Computed values

| formula | case | functional | remark | ¹¹⁵In quadrupolar coupling constant C_Q [MHz] |
|---|---|---|---|---|
| a-InZnO (In:Zn = 5:1) | In atom (bonded to 5 O and 1 H; to 6 O without the defect; 1.96 Å from the defect) at an O vacancy holding one H (charge -1; as H on metal; the missing O was bonded to 3 In; nearest metals In at 1.9 Å, In at 2.0 Å, In at 3.4 Å, In at 3.5 Å and Zn at 3.5 Å) | HSE06 on r²SCAN geometries | such values missed their lab check, which had only other elements; a learned potential made the glass; it may ionize in a larger cell; metals trap two of the electrons, and in HSE06 such forms are almost never as stable as charge +1 | -116 |